r²SCAN gives Fe3CuPtNi7 intermetallic (space group Pmmm, orthorhombic) a density of states within about 0.4 eV of the Fermi level of 0.638 states/eV per atom, a spin polarisation near the Fermi level of -56.24 % and a largest spin moment on one atom of 3.212 μB.